a collision-limit estimate on r²SCAN-D4//PBE0-D3(BJ) gives the gas-phase reaction Zr(GeH3)(NMe2)3 → Zr(NMe2)3 + GeH3 (remark: not checked against measurements) an upper-bound log10 k(p→∞) at 200 °C, with k in s⁻¹ of -11.3, an upper-bound log10 k(p→∞) at 300 °C, with k in s⁻¹ of -6.1 and an upper-bound log10 k(p→∞) at 400 °C, with k in s⁻¹ of -2.5.
a collision-limit estimate on PBE0-D3(BJ) predicts that the gas-phase reaction Ni(CO)3(NH3) → Ni(CO)2(NH3) + CO (remark: not checked against measurements) has an upper-bound log10 k(p→∞) at 200 °C, with k in s⁻¹ of 6.4, an upper-bound log10 k(p→∞) at 300 °C, with k in s⁻¹ of 8.5 and an upper-bound log10 k(p→∞) at 400 °C, with k in s⁻¹ of 9.9.
a collision-limit estimate on r²SCAN-D4//PBE0-D3(BJ) predicts that the gas-phase reaction PdCl2(cod) → PdCl2 + cod (cod: 1,5-cyclooctadiene) (remark: not checked against measurements; spin-orbit coupling is treated only roughly; the program warned about an electronic state) has an upper-bound log10 k(p→∞) at 200 °C, with k in s⁻¹ of -11.5, an upper-bound log10 k(p→∞) at 300 °C, with k in s⁻¹ of -6.1 and an upper-bound log10 k(p→∞) at 400 °C, with k in s⁻¹ of -2.3.
a collision-limit estimate on CCSD(T)//PBE0-D3(BJ) predicts that the gas-phase reaction HfH2 → HfH + H (remark: not checked against measurements; spin-orbit coupling is treated only roughly) has an upper-bound log10 k(p→∞) at 200 °C, with k in s⁻¹ of -16.9, an upper-bound log10 k(p→∞) at 300 °C, with k in s⁻¹ of -11.2 and an upper-bound log10 k(p→∞) at 400 °C, with k in s⁻¹ of -7.2.
a collision-limit estimate on r²SCAN-D4//PBE0-D3(BJ) gives the gas-phase reaction AlBr3(CO) → AlBr3 + CO (remark: not checked against measurements) an upper-bound log10 k(p→∞) at 200 °C, with k in s⁻¹ of 11.2, an upper-bound log10 k(p→∞) at 300 °C, with k in s⁻¹ of 12.2 and an upper-bound log10 k(p→∞) at 400 °C, with k in s⁻¹ of 13.0.
a collision-limit estimate on r²SCAN-D4//PBE0-D3(BJ) gives the gas-phase reaction SiMe3(NHSiMe3) → SiMe2(NHSiMe3) + Me (remark: not checked against measurements) an upper-bound log10 k(p→∞) at 200 °C, with k in s⁻¹ of -20.2, an upper-bound log10 k(p→∞) at 300 °C, with k in s⁻¹ of -13.4 and an upper-bound log10 k(p→∞) at 400 °C, with k in s⁻¹ of -8.6.
a collision-limit estimate on r²SCAN-D4//PBE0-D3(BJ) gives the gas-phase reaction PBr → P + Br (remark: not checked against measurements) an upper-bound log10 k(p→∞) at 200 °C, with k in s⁻¹ of -17.0, an upper-bound log10 k(p→∞) at 300 °C, with k in s⁻¹ of -11.5 and an upper-bound log10 k(p→∞) at 400 °C, with k in s⁻¹ of -7.6.
a collision-limit estimate on CCSD(T)//PBE0-D3(BJ) gives the gas-phase reaction MoPhCl5 → MoCl5 + Ph (remark: not checked against measurements) an upper-bound log10 k(p→∞) at 200 °C, with k in s⁻¹ of 9.0, an upper-bound log10 k(p→∞) at 300 °C, with k in s⁻¹ of 10.8 and an upper-bound log10 k(p→∞) at 400 °C, with k in s⁻¹ of 12.0.